DFT-r2SCAN run on Cu3 Mn1 in Pm-3m, no. 221 finished: CIE L* = 77, CIE 1976 a* coordinate = -2, yellowness (b*) = -9, chroma C* = 9
DFT-r2SCAN run on C2 Ge1 In1 Mn4 in P-6m2, no. 187 finished: CIE L* = 78, CIE 1976 a* coordinate = 1, yellowness (b*) = 3, chroma C* = 3
r2SCAN+rVV10 run on La3 N2 in P-3m1, no. 164 finished: CIE L* = 57, CIE 1976 a* coordinate = 15, yellowness (b*) = 3, chroma C* = 15
DFT-r2SCAN run on Ag2 Pd1 Y3 in P4/mmm, no. 123 finished: CIE L* = 71, CIE 1976 a* coordinate = 4, yellowness (b*) = 12, chroma C* = 13
DFT-r2SCAN run on Pd2AgBi2 in Immm finished: CIE L* = 81, CIE 1976 a* coordinate = 2, yellowness (b*) = 4, chroma C* = 5
DFT-r2SCAN run on Ca1 P2 Pd2 in P4/nmm, no. 129 finished: CIE L* = 80, CIE 1976 a* coordinate = -2, yellowness (b*) = 25, chroma C* = 25
DFT-r2SCAN run on Co2 Cu1 Ge1 in I4/mmm, no. 139 finished: CIE L* = 77, CIE 1976 a* coordinate = 1, yellowness (b*) = 4, chroma C* = 4
DFT-r2SCAN run on YZr2RhPt2Zn3 in Amm2 finished: CIE L* = 77, CIE 1976 a* coordinate = -1, yellowness (b*) = 2, chroma C* = 2
DFT-r2SCAN run on LaAuSi in Immm finished: CIE L* = 73, CIE 1976 a* coordinate = -5, yellowness (b*) = 4, chroma C* = 7
DFT-r2SCAN run on YbNiAl in P-62m finished: CIE L* = 80, CIE 1976 a* coordinate = 0.00, yellowness (b*) = 2, chroma C* = 2
DFT-r2SCAN run on Hf1 La3 P4 in Cmmm, no. 65 finished: CIE L* = 66, CIE 1976 a* coordinate = -1, yellowness (b*) = -1, chroma C* = 1
DFT-r2SCAN run on La1 Mg1 Sn2 in P4/mmm, no. 123 finished: CIE L* = 82, CIE 1976 a* coordinate = 1, yellowness (b*) = 3, chroma C* = 3